BiPb₂O₂ (No. 12) by rev-vdW-DF2 → volume 25.4 Å³/atom